First-principles data

Crystal & Case & Theory & Remark & Result \\
\hline
clean (0001) surface of ruthenium & (cyclopentadienyl)tris(dimethylamido)hafnium adsorbed on a full inhibitor layer of HCOOH (bound by HCOOH → CHO2* + ½ H2; 7.6 per nm²), less one molecule per cell,, 1.57 nm² cell, gas at 10 Pa & transition-state theory on optB88-vdW//r2SCAN+rVV10 & not checked against measurements; with estimated vibrations & lg θ$_{eq}$ for molecular adsorption at 250 °C, with no reactions considered -4.6 \\
a-SiO$_2$ slab with 4.1 surface OH per nm² & tetrakis(dimethylamido)hafnium adsorbed on a full inhibitor layer of methanesulfonic acid (bound by MeSO3H + OH* → CH3SO3* + H2O; 3.4 per nm²), less one molecule per cell,, 1.45 nm² cell, gas at 10 Pa & transition-state theory on ωB97M-V//r2SCAN+rVV10 & not checked against measurements; one patch of a glass that a learned potential made; the slab has a lower form; with estimated vibrations & lg θ$_{eq}$ for molecular adsorption at 250 °C, with no reactions considered -11.0 \\
clean (110) surface of tungsten & WCl5 adsorbed on a full inhibitor layer of acetylacetone (enol) (bound by Hacac → C5H7O2* + ½ H2; 2.7 per nm²), less one molecule per cell,, 1.48 nm² cell, gas at 10 Pa & transition-state theory on optB88-vdW//r2SCAN+rVV10 & not checked against measurements; with estimated vibrations & lg θ$_{eq}$ for molecular adsorption at 400 °C, with no reactions considered 0.0 \\
amorphous Si$_3$N$_4$ surface with 4.3 NH$_2$ nm⁻² and 4.3 NH nm⁻² & bis(ethylcyclopentadienyl)ruthenium adsorbed on a full inhibitor layer of CF3COOH (bound by CF3COOH + NH2* → C2O2F3* + NH3; 3.4 per nm²), less one molecule per cell,, 1.16 nm² cell, gas at 10 Pa & transition-state theory on optB88-vdW//r2SCAN+rVV10 & not checked against measurements; one patch of a glass that a learned potential made; the slab has a lower form; with estimated vibrations & lg θ$_{eq}$ for molecular adsorption at 250 °C, with no reactions considered -4.4 \\